Compound, Symmetry, System, Theory, Remark, Result
Al6Si5, No. 167, P = 15 GPa, DFT-PBEsol, doubtful: the gap is so narrow that the bands may be inverted, directionally averaged hole effective mass (harmonic mean) 0.333 m0
CuInSi2O6, R3, +1% biaxial strain in the (0001) plane, DFT-HSE06, doubtful, directionally averaged hole effective mass (harmonic mean) 3.674 m0
ordered In0.5Al0.5S, No. 122, -, rev-vdW-DF2, -, directionally averaged hole effective mass (harmonic mean) 0.512 m0; structural energy difference relative to the I4/mcm form 89.20 meV per atom
Pb2SnZrO6, No. 123, -, DFT-PBEsol, doubtful, directionally averaged hole effective mass (harmonic mean) 1.623 m0
C2H6Se2, P212121, -, r2SCAN+rVV10, -, directionally averaged hole effective mass (harmonic mean) 2.558 m0
C19H14F6N2, No. 2, P = 0.5 GPa, r2SCAN+D3(BJ), doubtful: the cell isn't fully relaxed, directionally averaged hole effective mass (harmonic mean) 4.232 m0
BaSr2AlO4F, I4/mcm, -2.4% biaxial strain in the (110) plane, r2SCAN+D3(BJ)-ATM, -, directionally averaged hole effective mass (harmonic mean) 1.785 m0; strain energy Es 11.86 meV per atom; mean in-plane stress (negative in compression) -5.589 GPa
TiZr2SSe5, No. 156, -, SCAN+rVV10, doubtful: the gap is so narrow that the bands may be inverted, directionally averaged hole effective mass (harmonic mean) 0.187 m0
CdZrSi2O7, No. 5, uniaxial strain ε = -3% along [100], DFT-PBEsol, -, directionally averaged hole effective mass (harmonic mean) 2.172 m0; strain energy Es 6.324 meV per atom; uniaxial stress (tension positive) -5.329 GPa
RhTeCl, No. 12, sheared by +1.2% between the [001] and [010] axes, rev-vdW-DF2, -, directionally averaged hole effective mass (harmonic mean) 1.012 m0; strain energy Es 0.316 meV per atom; shear stress component 0.369 GPa
ordered In0.4Al0.6P, No. 160, biaxially strained by +0.75% in the (10-10) plane, DFT-PBEsol, -, directionally averaged hole effective mass (harmonic mean) 0.300 m0; strain energy Es 1.134 meV per atom; mean in-plane stress (negative in compression) 1.096 GPa
Ta2NbSbO10, Cm, -, DFT-PBEsol, doubtful, directionally averaged hole effective mass (harmonic mean) 2.067 m0
CdZn4SeTe4, No. 8, -, DFT-PBEsol, doubtful: it relaxed to a cell whose proportions differ from the given one's by over 8%, directionally averaged hole effective mass (harmonic mean) 0.200 m0
Mg2Cd3SeSTe3, No. 20, -, TASK, -, directionally averaged hole effective mass (harmonic mean) 0.521 m0
CuCd2GaS4, No. 31, -, DFT (LDA), -, directionally averaged hole effective mass (harmonic mean) 0.418 m0
Sr4Zr3O10, I4/mmm, "+3% uniaxial strain along [100], other dimensions held", DFT-r2SCAN, -, directionally averaged hole effective mass (harmonic mean) 1.518 m0; strain energy Es 10.97 meV per atom; uniaxial stress (tension positive) 7.815 GPa
Sr2AgCuS2F2, No. 115, -, optB88-vdW, -, directionally averaged hole effective mass (harmonic mean) 0.956 m0
Tl2SCl4Br2, I4/mmm, -, DFT-PBEsol, doubtful, directionally averaged hole effective mass (harmonic mean) 1.155 m0
CsTaAs2O8, No. 12, biaxially strained by -1% in the (010) plane, DFT-r2SCAN, doubtful, directionally averaged hole effective mass (harmonic mean) 3.206 m0
GeTe2, P41212, -, mBJ, -, directionally averaged hole effective mass (harmonic mean) 0.620 m0
KIn3Sb2Te2, No. 115, -, DFT-r2SCAN, -, directionally averaged hole effective mass (harmonic mean) 0.510 m0
CaMgYTaO6, F-43m, -, optB86b-vdW, -, directionally averaged hole effective mass (harmonic mean) 1.135 m0
ZnAl2Se4, R-3m, +3% biaxial strain in the (0001) plane, rev-vdW-DF2, -, directionally averaged hole effective mass (harmonic mean) 0.745 m0; strain energy Es 14.70 meV per atom; mean in-plane stress (negative in compression) 3.215 GPa
K2CdSiS4, I-42m, -, DFT-r2SCAN, -, directionally averaged hole effective mass (harmonic mean) 1.530 m0